Simulation summary

DD-RSH-CAM gives Ni on Y's site in rhombohedral YOF [R-3m] (remark: less sure for a partly filled d or f shell; the host's gap may be too wide; this method missed its lab check) an ε(0/−) − E_v of 2.78 eV, an E_c − ε(0/−) of 5.75 eV, an ε(−/2−) − E_v of 7.14 eV and an E_c − ε(−/2−) of 1.38 eV.

LAK on r2SCAN geometries predicts that an O atom (bonded to 3 In and 1 Zn; 3.04 Å from the defect) at interstitial H (charge -1; as a hydroxyl; nearest metals In at 2.5 Å, Zn at 2.5 Å, In at 2.6 Å, In at 2.7 Å and In at 3.0 Å) in a-InZnO (In:Zn = 2:1) (remark: such values missed their lab check; a learned potential made the glass; it may ionize in a larger cell; metals trap two of the electrons, and in HSE06 such forms are almost never as stable as charge +1) has a ¹⁷O C_Q of 3.22 MHz.

r2SCAN+rVV10 gives one Ne atom on free-standing monolayer 1H-MoSe2 with one Se vacancy in the upper face (remark: r2SCAN+rVV10 missed its lab check on the few such cases measured; new bonds form within the sheet) an adsorption energy in the well inside the pore (vs. free gas, negative if bound) of 2.26 eV.

ωB97M-V/C-PCM//B3LYP-D4 gives the aqueous cleavage of the Sn-O bond of Sn(OH)3-OSn(OH)2CH3 (a cluster model of a tin-oxo resist) by F⁻ (1 M etchant, 3 more waters treated explicitly, bond from the metal to the incoming group forms first) (remark: this method missed its lab check; the metal has fewer neighbors than in many solids, so may react far more easily than its film; the metal may hold too few waters; ωB97M-V's barriers on metals are below measured ones; forms with a further bridge, which can be much lower, were left out) an effective activation Gibbs energy at 25 °C (maximum rise above the lowest preceding minimum, reactants included) of 40.9 kJ mol⁻¹ and a log10 of the pseudo-first-order Eyring rate constant per bond in s⁻¹ at 25 °C and 1 mol/L etchant of 5.6.

r2SCAN+rVV10 gives layered hexagonal (held flat) AlN with Mg on 25% of the cation sites and Zr on 25% of the cation sites, with the dopants confined to every second basal plane (stress-free, Al24Mg12Zr12N48 cell) a volume per cation site of 23.23 Å³ and a c-to-a ratio of 1.255.

HSE06+D3(BJ) gives a regular Al-O bond near the interface of amorphous Al2O3 on SnO(001) (0.4 Å into the amorphous Al2O3 from interface 1, total charge 0, reaction: Al-O + H2 → Al-H + H-O) (remark: one path at one site in one model; an end point may not be fully relaxed; may include a change elsewhere in the stack; not checked against measurements) an energy barrier from the initial state to the transition state of 0.35 eV.

harmonic transition-state theory on RPBE//rev-vdW-DF2 predicts that the reaction cyclo[CH2CH2CH2CH2CH]* → cyclo[CH2CH2CH2CHCH]* + H* on Al-terminated Ni2Al3(10-11) has a log₁₀ of the forward rate constant k_f (s⁻¹) at 200 °C of 2.6, a log₁₀ of the forward rate constant k_f (s⁻¹) at 300 °C of 4.5, a log₁₀ of the forward rate constant k_f (s⁻¹) at 400 °C of 5.8 and a log10 of the site-normalized backward rate constant in s⁻¹ at unit coverages, 300 °C of 2.3.

r2SCAN+rVV10 predicts that the reaction N-H* + WF6 → N-WF5* + HF (first ligand exchange) on α-cristobalite SiO2(101) with a surface NH2 density of 4.9 nm⁻² (cell area 1.63 nm²) (remark: the surface is metastable, as it has a lower form) has a top of the slab's occupied states referenced to vacuum before the step of -5.93 eV, a vacuum-aligned lowest empty level of the slab before the surface reaction of -0.50 eV, a vacuum-aligned highest occupied eigenvalue of the slab in the final state without any gas-phase product of -6.38 eV and a slab LUMO energy relative to vacuum after the reaction step (any gaseous product removed) of -4.47 eV.

r2SCAN gives a defect pair of Hf-site Y and H at an interstitial site in baddeleyite-type HfO2 (spin magnetic moments of 1 and 0 μB in charge states -1 and -2, respectively, metastable in charge state -2) (remark: one charge is never the lowest (negative U); the pair isn't bound at some charges; one charge would lose its carrier to a band; the host also self-traps holes; such values missed their lab check) an emission FWHM at 0 K for hole capture in charge state -2 of 0.44 eV.

LAK on r2SCAN geometries predicts that an O atom (bonded to 1 In, 1 Ga and 2 Zn; 3.72 Å from the defect) at interstitial H (charge -1; as H on metal; nearest metals Zn at 1.6 Å, In at 2.0 Å, Zn at 2.4 Å, Zn at 2.6 Å and Zn at 3.2 Å) in non-crystalline In–Ga–Zn oxide with [In]:[Ga]:[Zn] = 5:1:6 (remark: such values missed their lab check; a learned potential made the glass; usually not the lowest form at this charge; includes a lasting rearrangement of the glass) has a ¹⁷O C_Q of 1.56 MHz.

r2SCAN+rVV10 on rescaled r2SCAN geometries gives P trapped at a vacancy of N in Ta2N [P-31m] (the lowest of the inequivalent N sites, P coordinated by 6 Ta, vacancy formation included, P supplied by PH3 releasing H2, removed N to the pure element) (remark: not checked against measurements) an energy of solution ΔE_sol (ZPE not included) of 3.33 eV and an E_sol incl. r2SCAN ZPE of 3.18 eV.

r2SCAN+rVV10 gives a single Ge adatom on clean TaC(100) a d_TS(ad–C), shortest, lowest-barrier hop of 2.34 angstrom, an elevation above the unadsorbed surface's outermost atom at the activated state of the easiest hop of 1.81 angstrom, a q_Bader at the saddle point of the easiest hop of 0.05 e and an absolute value of the Hirshfeld-projected spin moment on the adatom, easiest-hop TS of 0.00 μ_B.

LAK on r2SCAN geometries gives an O atom (bonded to 1 In and 2 Ga; 3.64 Å from the defect) at interstitial H (charge +1; as a hydroxyl; nearest metals Ga at 2.4 Å, In at 2.6 Å, In at 2.7 Å, In at 3.0 Å and Ga at 3.1 Å) in a-InGaO (In:Ga = 1:2) (remark: such values missed their lab check; a learned potential made the glass) a ¹⁷O C_Q of 4.54 MHz.

HSE06+D3(BJ) predicts that a V_O–2H complex near the a-SiO2/monolayer MoS2 interface (1.8 Å deep in a-SiO2, measured from interface 1) (remark: one site in one model; not checked against measurements) has a ΔE_rxn for passivation against H2 molecules at a mid-gap E_F of monolayer MoS2 (negative exothermic) of -1.77 eV.

optB88-vdW//rev-vdW-DF2 gives CH3CH2O* on CH2CHCH2-precovered Rh(111), 3.0 CH2CHCH2 nm⁻² (supercell area of 1.01 nm²) (remark: the same calculation in rev-vdW-DF2 missed its lab check on clean surfaces) a formation energy referenced to gas-phase CH4, H2O and H2 of 1.26 eV and a weakening of adsorption relative to the clean surface (positive if weaker) of 0.16 eV.

RPBE//rev-vdW-DF2 predicts that the reaction Al(N(CH3)2)(CH3)* → Al(N(CH3)2)* + CH3* on Al-terminated D023-ZrAl3(110) has an E_TS − E_IS, with the adsorbed reactant as initial state of 0.77 eV.

LAK on r2SCAN geometries gives an O atom (bonded to 4 In; 3.02 Å from the defect) at interstitial H (charge -1; as H on metal; nearest metals In at 1.9 Å, In at 2.8 Å, In at 2.8 Å, In at 3.1 Å and In at 3.5 Å) in amorphous In2O3 (remark: such values missed their lab check; a learned potential made the glass; usually not the lowest form at this charge; the sign means little, as η is near 1) a ¹⁷O C_Q of -1.99 MHz.

HSE06 on r2SCAN geometries gives an O atom (bonded to 4 In; 3.78 Å from the defect) at an O vacancy with one H 2.9 Å away (charge -1; as H on metal; the missing O was bonded to 2 In, 1 Ga and 1 Zn; the metals nearest to the vacant site are In at 1.4 Å, Ga at 1.7 Å, In at 2.5 Å, Zn at 2.5 Å and In at 3.6 Å) in non-crystalline In–Ga–Zn oxide with [In]:[Ga]:[Zn] = 3:1:1 (remark: such values missed their lab check; a learned potential made the glass; metals trap two of the electrons, and in HSE06 such forms are almost never as stable as charge +1) a ¹⁷O C_Q of 2.40 MHz.

HSE06-D3//r2SCAN+rVV10 predicts that Cl2 adsorbed on bare hexagonal La2O3(0001) (not dissociated, surface concentration 0.83E14 cm-2) (remark: not checked against measurements; partly dissociated, with a bond stretched by over 18%) has an adsorption energy E_ads (negative = exothermic) of -1.18 eV.

ωB97M-V/SMD//B3LYP-D4 with no outer waters gives the aqueous equilibrium [Zn(H2O)6]²⁺ + C7H3NO4²⁻ ⇌ [Zn(C7H3NO4)(H2O)4] + 2 H2O (ligand, in any protonation state: dipicolinate) (remark: this method missed its lab check; the method's mean absolute error on like measurements is 9.3 log units) a log₁₀ K_bind (25 °C) of 15.0 and a standard reaction free energy ΔG° at 25 °C of -85.8 kJ mol⁻¹.

HSE06-D3(BJ)//r2SCAN+rVV10 predicts that the etch step H(g) → H (on the site's own Ge), with the surface's Ge-Ge (the named bond) parted (the first reaction of H• near the Ge-Ge back bond of (*Ge)2GeH2; once the site has reacted with 1 H2) on Ge(111) with a monolayer of H (one on each outermost Ge atom) (cell area 1.25 nm²) (remark: its k-points omit Γ, so the gap may be too wide) has a calculated initial thin-slab band gap including surface states of 1.88 eV, a highest occupied orbital energy of the initial slab on the absolute vacuum scale of -4.91 eV, a LUMO level of the slab before the etch step (E_vac = 0) of -3.03 eV and a calculated gap between the highest occupied and lowest unoccupied levels of the thin slab with adsorbed products, including surface states of 0.73 eV.

LC-ωPBE-D3(BJ)/SMD//B3LYP-D4 predicts that the aqueous cleavage of the Si-Si bond of Si(OH)-Si at a corner of a ten-atom cage cut from silicon and capped with H, as on a (111) face (a cluster model of silicon) by water (helped by H3PO4) (microsolvated by 3 extra waters, 1 mol/L etchant, associative route) (remark: this method missed its lab check) has a Gibbs free energy of association of the separated reactants into the reactant complex at 25 °C of 6.5 kJ mol⁻¹, a Gibbs free energy difference ΔG at 25 °C of transition state 1 (Si-O formation accompanied by H transfer) with respect to the sum of the isolated reactants of 91.9 kJ mol⁻¹, a Gibbs free energy of the first intermediate (adduct) relative to the separated reactants at 25 °C of 96.2 kJ mol⁻¹, a second-intermediate free energy referenced to the free reactants (bond broken, entering group bonded to the centre, 25 °C) of 119.2 kJ mol⁻¹ and a relative free energy of the product complex (PC) at 25 °C, with the sum of the isolated reactants set to zero of -39.6 kJ mol⁻¹.

HISS gives a defect pair of a substitutional N atom and Ni at an interstitial site in diamond cubic Si [Fd-3m] (spin magnetic moments of 0 and 1 μB in charge states +1 and 0, respectively, metastable in charge state 0) an offset ΔQ of the potential energy curve minima for charge states +1 and 0 of 3.28 amu^½ Å and a largest atomic displacement between the +1 and 0 charge states of 0.30 angstrom.

HISS gives the oxygen vacancy (V_O) close to the interface of arsenic-terminated GaAs(001) with Al2O3 (1.8 Å into amorphous Al2O3 from interface 1, the upper As-terminated GaAs(001) face against Al2O3, site bonded to 3 Al) (remark: one site in one model; the same calculation in HSE06 missed its lab check) an effective correlation energy U for defect charge q = -1 of -0.01 eV.

r2SCAN gives an O atom (bonded to 1 In, 1 Ga and 1 Zn at 1.82 to 2.17 Å) (the lower in coupling of 2 such) in non-crystalline In–Ga–Zn oxide with [In]:[Ga]:[Zn] = 5:1:3 (defect-free quenched configuration #6) (remark: such values missed their lab check; a learned potential made the glass) a ¹⁷O C_Q of 5.42 MHz and an asymmetry parameter η of the electric field gradient tensor of 0.23.

PBEsol on HSE06 geometries predicts that a defect pair of Ga-site Mn and N-site P in alpha-GaN (charge +1, spin 3/2, about Cs symmetry, nucleus: N with 1 Mn at 1.89 Å and 3 Ga at 1.98 to 1.99 Å, 1.89 Å from the atom with the most spin) has an isotropic hyperfine parameter A_iso of ¹⁴N of -2.22 MHz, a ¹⁴N anisotropic hyperfine constant b (A∥ = a + 2b) of -1.51 MHz, a ¹⁴N NQCC of 0.69 MHz and a Voronoi spin population of the atom of 0.014 electrons.

r2SCAN gives Hf-site Rh in HfN [Fm-3m] (element-rich limits at μ_i = μ_i(pure element) or where a vacancy formation energy reaches zero, other compounds neglected) (remark: not checked against measurements) a heat of solution of bulk rhodium at the Hf-rich limit of 3.01 eV and a heat of solution of bulk rhodium at the N-rich limit of 2.13 eV.

DD-PBE0 on r2SCAN geometries predicts that an extra Ir atom in amorphous InGaZnO4 (charge +3, Fermi level at mid-gap, mean over cells' lowest sites) (remark: not checked against measurements; a learned potential made the glass; charge or spin leaves the guest in some cells; an electronic state is unsure) has a solution energy relative to an isolated Ir atom of -7.05 eV.

r2SCAN+rVV10 on rev-vdW-DF2 geometries predicts that an ordered monolayer of the carboxylic acid C3H6O2 (R-COOH → RCOO* + ½ H2, R = ethyl) on adsorbate-free Ag(111) surface (molecular coverage 4.63 nm⁻², 1 per periodic cell) (remark: not checked against measurements) has a reaction energy per molecule relative to the uncoated surface and gas-phase molecules (negative = favorable) of -0.57 eV and a Φ_bare of 4.53 eV.

RPBE ΔSCF on r2SCAN+rVV10 geometries gives a Cl atom (in ClTi; bonded to Ti, and to W of the surface) of the adsorbed product of the step TiCl2* → TiCl* + Cl* (earlier: TiCl4 dissociates at its bond to Cl, then the fragment gives Cl to the face) on bare W(110) slab (surface coverage 0.88 nm⁻²) (remark: its lab check passed, but had no case like this; the product may have lower forms) a Cl 2p3/2 core-level binding energy relative to E_F (calibrated against one experimental peak) of 198.99 eV.

r2SCAN+rVV10 gives a single Zr adatom on Al(100) (remark: this method missed its lab check on barriers) an activation energy for adatom hopping along the easiest direction of 0.745 eV and a barrier for replacement of a surface-layer atom by the adatom (exchange process) of 0.315 eV.

ωB97X-D3(BJ) predicts that Ir(hfac)(CO) + CH4 → IrH(hfac)(CH3)(CO) (gas phase, oxidative addition) (hfac: hexafluoroacetylacetonate) has an entropy of reaction at 298 K and 1 bar of -133.2 J/(mol K) and a ΣZPE(products) − ΣZPE(reactants) of 1.5 kJ mol⁻¹.